Computed values

GeC, sheet, two layers, turned 180°, C over a hollow by rev-vdW-DF2 -> computed E_g^dir 1.103 eV
PtSe2, freestanding sheet, double layer, interlayer rotation 180°, Se over a subsurface Se site by HSEsol -> computed E_g^dir 1.554 eV
Ge2SbScSe5, freestanding sheet by HSE03 -> computed E_g^dir 0.934 eV
MoSe2, freestanding sheet, 2L, parallel orientation, Se eclipsing Se by HSE06@PBE -> computed E_g^dir 2.041 eV